First-principles data

PBEsol run on NiCl2, sheet, -1.2% biaxial strain in its plane finished: ionization energy = 6.2 eV
PBEsol run on HfSi3O8 (P2) finished: computed smallest direct gap = 4.761 eV
r2SCAN+SOC run on MoReS4, two-dimensional (2D) nanosheet, -1.5% in-plane biaxial strain finished: density of states within about 0.2 eV of the Fermi level = 0.517 states/eV per atom
GW (G0W0 from PBE) run on HfZrS2Se2 (P-3m1, #164), +2% equibiaxial strain in (0001) finished: computed smallest direct gap = 1.836 eV
PBE run on VMn3N (Pm-3m) (remark: doubtful) finished: density of states within about 0.2 eV of the Fermi level = 0.658 states/eV per atom
PBEsol run on HfZr6TiN8 (P2/m, #10) finished: volume = 11 Å³/atom
r2SCAN+SOC run on HfTiTe4 (P-3m1) finished: density of states within about 0.2 eV of the Fermi level = 0.348 states/eV per atom
HSE06@PBE run on SrCaSTe (R3m, #160), uniaxially strained by +1% along [0001] finished: computed band gap = 2.4 eV
MACE-MPA-0 (machine-learned potential) run on KInSn2O6 (P4/mmm) finished: volume = 13 Å³/atom
PBEsol run on TiCo (Pm-3m, #221) finished: density of states within about 0.4 eV of the Fermi level = 1.164 states/eV per atom, spin polarisation near the Fermi level = 10.33 %, highest zone-centre vibration of the computed cell = 281.2 cm⁻¹, largest spin moment on one atom = 0.696 μB
rev-vdW-DF2 run on NaN3 (C2/m), at 4.5 GPa finished: hole mass (harmonic mean over directions) = 2.290 m_e
PBE run on LuTaO4 (lutetium orthotantalate) (P-4m2, #115), external pressure of 10 GPa finished: change in volume = -5.057 %
PBEsol run on ZnSc2S2Se2 (Cmm2, #35) finished: computed band gap = 1.7 eV
PBEsol run on SnCdF4 (R-3m, #166) finished: computed band gap = 2.1 eV
PET-MAD-S 1.6+D3(BJ) (machine-learned potential) run on W4Se7Te (P3m1), -2.4% biaxial strain in the (0001) plane finished: volume = 21 Å³/atom
PET-OMat-S+D3(BJ) (machine-learned potential) run on CsKMnH6 (F-43m, #216) finished: bulk modulus = 15 GPa